First-principles data

Q: What does a dielectric-dependent hybrid + SOC give for the β-(Al0.75Ga0.25)2O3/β-AlGaO3 heterojunction on a (001) β-(Al0.75Ga0.25)2O3 substrate?
A: The electron barrier from β-(Al0.75Ga0.25)2O3 into β-AlGaO3 is -0.403 eV, the calculated bandgap of β-(Al0.75Ga0.25)2O3 is 7.041 eV and the calculated bandgap of β-AlGaO$_3$ is 6.473 eV.

Q: What does r²SCAN+rVV10 with HSE06 band edges give for AgI(110) with a KLaTe$_2$(10-14) overlayer?
A: The hole barrier from KLaTe$_2$ into AgI is 0.33 eV and the electron barrier from AgI into KLaTe$_2$ is 0.02 eV.

Q: What does dielectric-dependent PBE0 give for a-AlO$_{1.29}$N$_{0.14}$ deposited on 3C-SiC (remark: a learned potential made the glass; this method failed its lab check)?
A: The calculated band-gap energy of the gate insulator is 6.480 eV.

Q: What does r²SCAN with hybrid band edges give for a-Al$_{0.7}$Mg$_{0.3}$O$_{1.35}$ deposited on GaN (remark: a learned potential made the glass; this method failed a lab check: barrier for electrons)?
A: The conduction band offset (Al$_{0.7}$Mg$_{0.3}$O$_{1.35}$ minus GaN) is 1.977 eV.